Simulation summary

formula & space group & case & method & remark & result \\
\hline
CaCo4O8 & R-3m & +2% uniaxial strain along [0001] & GGA-PBE & doubtful & electronic DOS in a window of about ±0.4 eV centered on the Fermi energy 0.550 states/eV per atom \\
F5Mn3O & P-1, no. 2 & - & GGA-PBEsol & not the ground state & electronic DOS in a window of about ±0.4 eV centered on the Fermi energy 0.184 states/eV per atom; electron spin polarization in an energy window around E_F 99.80 %; largest on-site spin moment 4.074 μ_B \\
O4TaV & Cmmm, no. 65 & - & GGA-PBEsol & not the ground state; doubtful & electronic DOS in a window of about ±0.4 eV centered on the Fermi energy 0.633 states/eV per atom \\
MnAl & Pm-3m & - & GGA-PBE & not the ground state; doubtful & electronic DOS in a window of about ±0.4 eV centered on the Fermi energy 1.708 states/eV per atom \\